- an adatom of Cu on free-standing monolayer 1T-SnS2: hybrid DFT (HSE06) (remark: such sites, shapes and spins missed their lab check) net spin moment (charge +2) 1 μB, distance from the Cu atom to its nearest neighbour, S (charge +2) 2.21 Å, height of the Cu atom above the sheet's outer atomic plane (charge +2) 1.13 Å, Bader charge of the Cu atom (charge +2) 0.74 e, net spin moment (charge +1) 0.0 μB, distance from the Cu atom to its nearest neighbour, S (charge +1) 2.21 Å
- a vacancy of Se in free-standing monolayer 1T-HfSe2: hybrid DFT (HSE06) (remark: the spin is unsure; a carrier spreads over the cell; such sites, shapes and spins missed their lab check) net spin moment (charge 0) 0.0 μB
- interstitial H near the interface of SiO₂ with GaN of either polarity, 4.8 Å into the GaN from interface 2, the N face, (000-1), of GaN against SiO2, bonded to 1 N at charge +1, bonded to 3 Ga at charge -1: hybrid DFT (HSE06) (remark: one site in one model) net spin moment (charge state -1) 0.00 μB, length of the H atom's shortest bond, to Ga (charge state -1) 1.776 Å, intrinsic atomic orbital (IAO) charge of the H atom (charge state -1) -0.24 e
- near-interfacial V_O defect containing 2 added H atoms, a-SiO₂ on a-InGaZnO₄, 1.3 Å into the amorphous InGaZnO4 from interface 1: hybrid DFT (HSE06) (remark: one site in one model; the passivant doesn't stay bonded at the defect) net spin moment (charge state +4) 0.00 μB
- near-interfacial V_In defect containing 2 added H atoms, a-HfO₂ on a-In₃GaZn₂O₈, 3.2 Å into the amorphous In3GaZn2O8 from interface 1: hybrid DFT (HSE06) (remark: one site in one model) net spin moment (charge state 0) 1 μB, largest Hirshfeld spin of one atom, on O (charge state 0) 0.72 μB
- interstitial hydrogen within the layer of free-standing single-layer 2H-MoTe₂: hybrid DFT (HSE06) (remark: the spin is unsure; may be a broken-symmetry spin state; such sites, shapes and spins missed their lab check) net spin moment (charge -1) 2 μB
- interstitial carbon near the 4H-SiC(11̄00)/SiO₂ interface, 0.1 Å into the amorphous SiO2 from interface 1, bonded to 1 C + 1 O + 1 Si at charge +2, bonded to 1 C + 3 Si at charge -2: hybrid DFT (HSE06) (remark: one site in one model) net spin moment (charge state +2) 0.00 μB, length of the C atom's shortest bond, to O (charge state +2) 1.306 Å, intrinsic atomic orbital (IAO) charge of the C atom (charge state +2) 0.07 e
- Ta single atom on pristine 1H-phase WS₂ monolayer, free-standing, at its deepest site: r2SCAN+rVV10 (remark: a lower state that displaces an atom of the sheet isn't counted) net spin moment 1 μB
- Cl-adatom defect on free-standing monolayer SnSe in the puckered phase: hybrid DFT (HSE06) (remark: such sites, shapes and spins missed their lab check) net spin moment (charge +1) 0.0 μB, distance from the Cl atom to its nearest neighbour, Sn (charge +1) 2.33 Å, height of the Cl atom above the sheet's outer atomic plane (charge +1) 1.86 Å, Bader charge of the Cl atom (charge +1) -0.56 e, net spin moment (charge 0) 1 μB, distance from the Cl atom to its nearest neighbour, Sn (charge 0) 2.44 Å
- SiO₂/Si₀.₇₅Ge₀.₂₅(110) strained to Si, Si dangling bond (backed by three Si, a centre of the Pb family) with N in place of the Si near the interface, 0.8 Å into the Si0.75Ge0.25 from interface 2: hybrid DFT (HSE06) (remark: one site in one model) net spin moment (charge state -2) 0.00 μB, length of the N atom's shortest bond, to Si (charge state -2) 1.642 Å, intrinsic atomic orbital (IAO) charge of the N atom (charge state -2) -1.12 e
- interstitial H near the interfaces of HfO₂ over SiO₂ on Si(110), 1.7 Å into the amorphous HfO2 from interface 3, the second interface of SiO2 with HfO2, bonded to 1 O at charge +1, bonded to 2 Hf at charge -1: hybrid DFT (HSE06) (remark: one site in one model) net spin moment (charge state -1) 0.00 μB, length of the H atom's shortest bond, to Hf (charge state -1) 1.92 Å, intrinsic atomic orbital (IAO) charge of the H atom (charge state -1) -0.25 e
- freestanding monolayer 2H-MoS₂ under 2% biaxial tension with one S vacancy: hybrid DFT (HSE06) (remark: such sites, shapes and spins missed their lab check) net spin moment (charge +1) 1 μB, net spin moment (charge 0) 0.0 μB
- oxygen-vacancy–nitrogen complex near the interface of an amorphous Al₂O₃ film on amorphous In₃GaZn₂O₈, 0.4 Å into the amorphous Al2O3 from interface 2: hybrid DFT (HSE06) (remark: one site in one model) net spin moment (charge state 0) 1 μB, length of the N atom's shortest bond, to Al (charge state 0) 1.841 Å, intrinsic atomic orbital (IAO) charge of the N atom (charge state 0) -0.73 e, largest Hirshfeld spin of one atom, on N (charge state 0) 0.75 μB
- one H atom on free-standing monolayer h-BN with a four-atom hole (one N and its three neighbours) whose 6 rim atoms are replaced by O, where it lands: r2SCAN+rVV10 net spin moment 1 μB
- near-interfacial V_O defect containing 2 added H atoms, a-Al₂O₃ on a-InGa₃Zn₂O₈, 1.2 Å into the amorphous Al2O3 from interface 1: hybrid DFT (HSE06) (remark: one site in one model; the passivant doesn't stay bonded at the defect; its depth differs with its charge) net spin moment (charge state +4) 0.00 μB
- one Kr atom on free-standing monolayer h-BN with a ten-atom hole (two fused rings) whose 8 rim atoms each carry one H, the relaxed defect's two sides differ, and one is called the upper, in its physisorption well on the way out below: r2SCAN+rVV10 net spin moment 0.00 μB
- Se vacancy with added 2 H near the interface of amorphous HfO2 on monolayer WSe2, 1.6 Å into the monolayer WSe2 from interface 1: HSE06+D3(BJ) (remark: one site in one model) net spin moment (charge state -3) 1 μB, largest Hirshfeld spin of one atom, on W (charge state -3) 0.67 μB
- free-standing single layer of 1T-SnSe₂ with one adsorbed hydrogen atom: hybrid DFT (HSE06) (remark: a carrier spreads over the cell; such sites, shapes and spins missed their lab check) net spin moment (charge 0) 1 μB, distance from the H atom to its nearest neighbour, Se (charge 0) 1.47 Å, height of the H atom above the sheet's outer atomic plane (charge 0) 0.98 Å, Bader charge of the H atom (charge 0) -0.03 e
- one O2 molecule on free-standing pristine graphene, in its physisorption well: RPBE-D3(0) on r2SCAN+rVV10 geometries net spin moment 2 μB
- isolated Ar atom on a suspended pristine bilayer of hexagonal SiO₂, in its well within the opening: r2SCAN+rVV10 net spin moment 0.00 μB
- interstitial H near the interface of amorphous Al2O3 on amorphous InGaZnO4, 5.2 Å into the amorphous Al2O3 from interface 2, bonded to 1 O at charge +1, bonded to 1 Al at charge -1: hybrid DFT (HSE06) (remark: one site in one model) net spin moment (charge state 0) 1 μB, intrinsic atomic orbital (IAO) charge of the H atom (charge state 0) 0.09 e, largest Hirshfeld spin of one atom, on H (charge state 0) 0.52 μB
- Y adatom on free-standing monolayer InSe: hybrid DFT (HSE06) (remark: the same atoms are lower as another defect; such sites, shapes and spins missed their lab check) net spin moment (charge +2) 1 μB, distance from the Y atom to its nearest neighbour, Se (charge +2) 2.77 Å, height of the Y atom above the sheet's outer atomic plane (charge +2) 1.47 Å, Bader charge of the Y atom (charge +2) 1.49 e, net spin moment (charge +1) 0.0 μB, distance from the Y atom to its nearest neighbour, Se (charge +1) 2.71 Å
- interstitially incorporated H close to where an amorphous HfO₂ film meets a single layer of MoS₂, 4.3 Å into the amorphous HfO2 from interface 1, bonded to 1 Hf + 1 O at charge +1, bonded to 2 Hf at charge -1: HSE06+D3(BJ) (remark: one site in one model) net spin moment (charge state 0) 1 μB, length of the H atom's shortest bond, to Hf (charge state 0) 2.271 Å, intrinsic atomic orbital (IAO) charge of the H atom (charge state 0) 0.00 e, largest Hirshfeld spin of one atom, on H (charge state 0) 0.36 μB
- interstitial O near the interface of amorphous HfO2 on amorphous InGaZn4O7, 0.5 Å into the amorphous InGaZn4O7 from interface 1, bonded to 1 Ga + 1 Hf + 1 O at charge 0, bonded to 1 Ga + 1 Hf + 2 Zn at charge -2: hybrid DFT (HSE06) (remark: one site in one model) net spin moment (charge state -1) 1 μB, length of the O atom's shortest bond, to Ga (charge state -1) 1.929 Å, intrinsic atomic orbital (IAO) charge of the O atom (charge state -1) -0.84 e, largest Hirshfeld spin of one atom, on O (charge state -1) 0.56 μB